First-principles data

compound & symmetry & case & functional & remark & specific surface energy [J/m2] & measured \\
\hline
BN$_{2}$Sc (0 0 1) surface & C2/m, no. 12 & 4.9 Å thick film & DFT-PBEsol & - & 0.49 & - \\
AuC$_{2}$Cr$_{4}$Ge (11-20) surface & P-6m2, no. 187 & 4.3 Å thick film & MACE-MPA-0 (machine-learned potential) & - & 1.98 & - \\
FeMnTa$_{2}$ (1 1 0) surface & P4/mmm, no. 123 & 6.4 Å thick film & DFT-PBEsol & - & 2.90 & - \\
InP & P42/mnm & (100) surface, 17.9 Å film & Vashishta (force field) & - & 0.32 & InP (F-43m): surface energy = 0.86 J/m² (single crystal, (110) face, indentation bend fracture) \\
MoNi$_{2}$ (0 0 1) surface & Cmcm, no. 63 & 8.3 Å thick film & WC & doubtful: it includes the strain energy of another functional's geometry & 2.56 & - \\
GeNb$_{4}$Se$_{8}$ (0 0 1) surface & F-43m, no. 216 & 10.4 Å thick film & DFT-r2SCAN & - & 0.27 & - \\
AuIr$_{2}$Mg$_{3}$Y$_{3}$ (10-10) surface & P-62m, no. 189 & 12.7 Å thick film & DFT-r2SCAN & - & 1.24 & - \\
beta-LiSn & I41/amd & (001) surface, 4.3 Å film & r²SCAN+SOC & doubtful: it includes the strain energy of another functional's geometry & 0.47 & - \\
Ir3RhIn4 & I4/mmm & (100) surface, 9.1 Å film & DFT-PBEsol & - & 1.23 & - \\
AsPdY (1 0 0) surface & Pnma, no. 62 & 10.4 Å thick film & HISS+SOC & doubtful: it includes the strain energy of another functional's geometry & 1.48 & - \\
Fe$_{2}$GeO$_{5}$ (0 0 1) surface & Cmcm, no. 63 & 4.7 Å thick film & rigid-ion Morse (force field) & - & 2.79 & - \\
Al5PSb4 & I-4 & (100) surface, 9.5 Å film & SevenNet-0 (machine-learned potential) & - & 0.68 & - \\
CrV (0 1 0) surface & Cmmm, no. 65 & 4.1 Å thick film & DFT (LDA) & doubtful: it includes the strain energy of another functional's geometry & 3.40 & - \\
Ag$_{2}$Pt$_{7}$ (0001) surface & P-31m, no. 162 & 13.8 Å thick film & DFT-HSE06 & doubtful: it includes the strain energy of another functional's geometry & 1.31 & - \\
NiPt$_{2}$ (1 0 0) surface & I4/mmm, no. 139 & 4.1 Å thick film & MEAM (force field) & - & 2.03 & - \\
CeIrSb & Pnma & (010) surface, 9.1 Å film & DFT-r2SCAN & - & 1.12 & - \\
Cs$_{4}$O$_{4}$Rh (0 1 0) surface & C2/m, no. 12 & 13.2 Å thick film & AM05 & doubtful: it includes the strain energy of another functional's geometry & 0.44 & - \\
Mo$_{4}$VW$_{8}$ (10-11) surface & R-3m, no. 166 & 11.4 Å thick film & DFT-r2SCAN & - & 3.73 & - \\
Al$_{4}$InN$_{5}$ (1 0 0) surface & I-4, no. 82 & 7.1 Å thick film & DFT-HSE06 & - & 3.50 & - \\
GeNiZr (1 0 0) surface & P4/nmm, no. 129 & 13.3 Å thick film & vdW-DF3-opt2 & doubtful: it includes the strain energy of another functional's geometry & 2.31 & - \\
zinc diarsenide (0 0 1) surface & P4$_{3}$2$_{1}$2, no. 96 & 14.5 Å thick film & DFT-HSE06 & - & 0.37 & - \\
Sc$_{7}$Y$_{3}$ (0 1 0) surface & C2/m, no. 12 & 9.4 Å thick film & PET-MAD-S 1.6 (machine-learned potential) & - & 1.16 & - \\
Au$_{2}$HfPd (0 0 1) surface & Pmmn, no. 59 & 20.0 Å thick film & r²SCAN+rVV10 & - & 1.78 & - \\
BrCsO$_{3}$ (11-20) surface & R3m, no. 160 & 16.1 Å thick film & MACE-MPA-0 (machine-learned potential) & - & 0.17 & - \\